Computed values

We ran r2SCAN+rVV10 on Ni5SnSe2 (space group I4/mmm) and found that its average volume per atom is 15.2 Å³ per atom.
We ran r2SCAN on BiZrO4 (space group #65) and found that its average volume per atom is 14.1 Å³ per atom.
We ran r2SCAN+rVV10 on Cs3RbW2S8 (space group #164) and found that its average volume per atom is 34.4 Å³ per atom.
When Sc6AsTe3Se2 (space group C2/m) is calculated with r2SCAN, the average volume per atom is 22.9 Å³ per atom.
We ran r2SCAN on Ta14NbRu (space group Cmmm) and found that its average volume per atom is 17.7 Å³ per atom.
When Sc2SiC (space group #15) is calculated with r2SCAN, the average volume per atom is 16.6 Å³ per atom.
We ran r2SCAN+rVV10 on Rb2PuBr4Cl2 (space group #12) and found that its average volume per atom is 32.9 Å³ per atom.
When Li5CuSe3 (space group C2/c) is calculated with r2SCAN, the average volume per atom is 17.3 Å³ per atom.
We ran r2SCAN on NbMnAl2 (space group #123) and found that its average volume per atom is 15.6 Å³ per atom.
We ran r2SCAN on Sr3Rh2P (space group #167) and found that its average volume per atom is 26.8 Å³ per atom.
We ran r2SCAN+rVV10 on TlCaSeCl (space group R3m) and found that its average volume per atom is 29.2 Å³ per atom.
When Sr3AgSn2 (space group #62) is calculated with r2SCAN, the average volume per atom is 34.4 Å³ per atom.
We ran r2SCAN+rVV10 on InSnTe2 (space group #166) and found that its average volume per atom is 30.6 Å³ per atom.
We ran r2SCAN+rVV10 on BSeF (space group Pm) and found that its average volume per atom is 15.2 Å³ per atom.
We ran r2SCAN+rVV10 on C7H7CuINO (space group #19) and found that its average volume per atom is 11.6 Å³ per atom.
When MgTi5In2 (space group #38) is calculated with r2SCAN, the average volume per atom is 19.0 Å³ per atom.